formula	space group	case	functional	energy of substitution [eV]
Ba2Mg3In4Al	C222	Zn substituting for Mg (4-fold site), 1 in 9	r²SCAN+rVV10	0.19